{"compound": "La–VO pair (threefold O site) in polar-phase HfO₂ for Δμ(O) = −3.8 eV", "method": "r2SCAN (Freysoldt)", "relaxation energy of the first electron [eV]": 0.984, "optical depth of the first electron [eV]": 2.77, "binding energy [eV]": 1.89}